crystal; symmetry; method; magnetisation [T]
BaNiPuO6; P21/c; r2SCAN+U; 0.084